First-principles data

| Formula | Space group | Case | Method | Remark | Result |
|---|---|---|---|---|---|
| baddeleyite-type hafnia | - | complex of a Sc-on-Hf substitution and a La-on-Hf substitution | r²SCAN | the host may rearrange around La_Hf–Sc_Hf(+1); a lower state of La_Hf–Sc_Hf(+1) may be missing; the host may rearrange around La_Hf–Sc_Hf(0) | (0/+) CTL above the VBM 0.00 eV |
| MgZnSe₂ | P3m1, #156 | Al-on-Mg substitution | HSE | - | (0/+) CTL above the VBM 2.74 eV; (0/+) CTL below the CBM 0.04 eV |
| Cd(HF)(AsF₆)₂ | P2₁/c, #14 | H-site vacancy | r²SCAN with HSE06 band edges | - | (0/+) CTL above the VBM 0.05 eV; (0/+) CTL below the CBM 6.94 eV; (-/0) CTL above the VBM 3.40 eV; (-/0) CTL below the CBM 3.59 eV |
| zincblende aluminum arsenide | F-43m, #216 | complex of an O-on-As substitution and an O-on-As substitution | r²SCAN | the host may rearrange around O_As–O_As(0); the host may rearrange around O_As–O_As(-2) | (2-/0) CTL above the VBM 1.84 eV |
| Hg₃ZnS₄ | P-43m, #215 | Hg self-interstitial | HSE | further charges may be stable | (+/2+) CTL above the VBM 1.03 eV; (+/2+) CTL below the CBM 0.01 eV; (0/+) CTL above the VBM 1.04 eV; (0/+) CTL below the CBM 0.00 eV |
| PdSeO3 | P21/m | interstitial Li | DD-RSH-CAM | - | (0/+) CTL above the VBM 3.50 eV; (0/+) CTL below the CBM 0.99 eV |
| Hf₃O₃N₂ | Cm, #8 | C-on-N substitution, 2a site at (0.62, 0, 0.69) | r²SCAN with HSE06 band edges | further charges may be stable | (-/3+) CTL above the VBM 1.47 eV; (-/3+) CTL below the CBM 2.96 eV |
| cubic scandia | - | complex of a Sc-site vacancy and a F-on-O substitution | HSE | the host may rearrange around F_O–v_Sc(+1) | (2-/+) CTL above the VBM 1.59 eV; (2-/+) CTL below the CBM 4.10 eV |
| chalcopyrite lithium aluminum telluride | - | Ni-on-Li substitution | HSE | - | (0/+) CTL above the VBM 0.77 eV; (0/+) CTL below the CBM 2.31 eV; (-/0) CTL above the VBM 2.97 eV; (-/0) CTL below the CBM 0.11 eV |
| Ca₂P₂S₆ | P2₁/c, #14 | S-site vacancy, on the 4e position, fractional coordinates 0.27, 0.69, 0.95 | DD-RSH-CAM | - | (+/2+) CTL above the VBM 0.82 eV; (+/2+) CTL below the CBM 4.11 eV; (0/+) CTL above the VBM 1.16 eV; (0/+) CTL below the CBM 3.76 eV |
| AgZn₃GaS₅ | P1, #1 | Li-on-Zn substitution, 1a site at (0.01, 0.79, 0.41) | r²SCAN with HSE06 band edges | further charges may be stable | (-/0) CTL above the VBM 0.38 eV; (-/0) CTL below the CBM 2.48 eV |
| Y3CuGeSe7 | P63 | Zr on Y's site | DD-RSH-CAM | - | (0/+) CTL above the VBM 1.76 eV; (0/+) CTL below the CBM 0.56 eV |
| Nb₃SBr₇ | P3m1, #156 | H interstitial defect | HSE | - | (0/+) CTL above the VBM 0.73 eV; (0/+) CTL below the CBM 0.88 eV; (-/0) CTL above the VBM 1.37 eV; (-/0) CTL below the CBM 0.24 eV |
| Tl₂(IO₃)₃ | P-1, #2 | N-on-O substitution, Wyckoff site 2i, x = 0.47, y = 0.62, z = 0.81 | r²SCAN with HSE06 band edges | further charges may be stable | (2+/3+) CTL above the VBM 0.46 eV; (2+/3+) CTL below the CBM 2.50 eV; (-/2+) CTL above the VBM 1.63 eV; (-/2+) CTL below the CBM 1.33 eV |
| IrPS | P2₁3, #198 | H interstitial defect | r²SCAN with HSE06 band edges | - | (-/+) CTL above the VBM 1.85 eV; (-/+) CTL below the CBM 0.86 eV |
| InGa₃N₄ | P3m1, #156 | O-on-N substitution, 1b site (1/3, 2/3, 0.92) | HSE | - | (0/+) CTL above the VBM 1.84 eV; (0/+) CTL below the CBM 0.02 eV |